Calculated properties

Calculations on a free-standing (101) slab of tetragonal (P42/nmc) Hf0.5Zr0.5O2 with 6 cation layers (Miller indices for a 3.6 × 3.6 × 5.2 Å cell, alternating Hf and Zr planes, unpassivated, 1 Be_Hf + 1 V_O per 45 Å² cell, dopants in the subsurface cation layer) with r2SCAN+rVV10 (remark: not checked against measurements; the doped film is only metastable) yield an average effective coordination number (ECN) of beryllium atoms of 4.0, an avg. bond length (Be) of 1.685 Å, an average Bader charge on the beryllium atoms of 1.74 e, a distance from the O vacancy to the nearest Be atom of 3.73 Å and a mean Δ(bond vector) far from dopants of 0.04 Å.